With DFT-PBEsol, we obtain for V2SbTe in No. 187 (at the lattice parameters of Cr2SbTe) a net moment of 0.86 μB per atom. With DFT-PBE, we obtain for ordered In0.5Al0.5N in No. 156 (biaxial ε∥ = +1%, (0001) plane) a strain normal to the (0001) plane of -0.545 %. With DFT-PBE, we obtain for Ba3Co4Pt4 in No. 63 an energy of formation of -0.22 eV per atom. Calculations on Ba2ZrSnO6 in No. 123 (biaxial ε∥ = +1.2%, (001) plane) with DFT (LDA) yield a volume of 14.4 Å³ per atom.